Simulation summary

With r2SCAN meta-GGA, we obtain for Sr2Ir2Al3 [C2/m] a L* (CIELAB colour) of 75, an a* of -3, a yellowness (b*) of 8 and a chroma C* of 8.

With r2SCAN meta-GGA, we obtain for Y2RhIrGe2 [Pmc21] a L* (CIELAB colour) of 72, an a* of -3, a yellowness (b*) of 1 and a chroma C* of 4.

With r2SCAN meta-GGA, we obtain for Ba3Pt7Al2 [R-3m] a L* (CIELAB colour) of 79, an a* of 0.00, a yellowness (b*) of 4 and a chroma C* of 4.

With r2SCAN meta-GGA, we obtain for BaMgSi [P4/nmm] a L* (CIELAB colour) of 76, an a* of -2, a yellowness (b*) of 3 and a chroma C* of 3.

With r2SCAN meta-GGA, we obtain for Ag7In2Ga2 [C2/m] a L* (CIELAB colour) of 91, an a* of -1, a yellowness (b*) of 2 and a chroma C* of 2.

With r2SCAN meta-GGA, we obtain for CaLa2Cu3 [P4/mmm] a L* (CIELAB colour) of 76, an a* of -5, a yellowness (b*) of 1 and a chroma C* of 5.

With r2SCAN meta-GGA, we obtain for Y6CO3N2 [C2/m] a L* (CIELAB colour) of 36, an a* of 20, a yellowness (b*) of -16 and a chroma C* of 25.

Calculations on Rh4PtZn2Ga [P4/mmm] with r2SCAN meta-GGA yield a L* (CIELAB colour) of 83, an a* of -1, a yellowness (b*) of 3 and a chroma C* of 3.

With r2SCAN meta-GGA, we obtain for WFe5 [P4/mmm] a L* (CIELAB colour) of 79, an a* of 1, a yellowness (b*) of 3 and a chroma C* of 3.

Calculations on CaNiGe3 [I4mm] with r2SCAN meta-GGA yield a L* (CIELAB colour) of 80, an a* of -1, a yellowness (b*) of -2 and a chroma C* of 2.

With r2SCAN meta-GGA, we obtain for Sr3PtIn [C2/m] a L* (CIELAB colour) of 78, an a* of -1, a yellowness (b*) of 5 and a chroma C* of 5.

Calculations on Lu3As2Se [P-3m1] with r2SCAN meta-GGA yield a L* (CIELAB colour) of 59, an a* of 0.00, a yellowness (b*) of -6 and a chroma C* of 6.

Calculations on MnRhZn2 [Fm-3m] with r2SCAN meta-GGA yield a L* (CIELAB colour) of 80, an a* of 0.00, a yellowness (b*) of -3 and a chroma C* of 3.

With r2SCAN meta-GGA, we obtain for Ti2TlC MAX phase a L* (CIELAB colour) of 78, an a* of -1, a yellowness (b*) of 7 and a chroma C* of 7.

With r2SCAN meta-GGA, we obtain for Hf2TiRh [P4/mmm] a L* (CIELAB colour) of 78, an a* of 1, a yellowness (b*) of 12 and a chroma C* of 12.

With r2SCAN meta-GGA, we obtain for Hf3Ti [P63/mmc] a L* (CIELAB colour) of 81, an a* of -4, a yellowness (b*) of 2 and a chroma C* of 4.